First-principles data

spinel MgLu2Se4 | the study of doping limits (r2SCAN+rVV10, against HSE06's band edges) | n-type doping limit (E_CBM − EF) -0.57 eV | p-type pinning level E_pin − E_VBM 0.06 eV
IrY3O6 in R-3 | the study of doping limits (r2SCAN, against HSE06's band edges) | n-type doping limit (E_CBM − EF) 2.89 eV | p-type pinning level E_pin − E_VBM -1.16 eV
InZnSiAs3 in Cm | the study of doping limits (r2SCAN+rVV10, against HSE06's band edges) | n-type doping limit (E_CBM − EF) 0.07 eV | p-type pinning level E_pin − E_VBM -0.28 eV
Ge3Te2Se in P-3m1 | the study of doping limits (r2SCAN+rVV10, against HSE06's band edges) | n-type doping limit (E_CBM − EF) 0.508 eV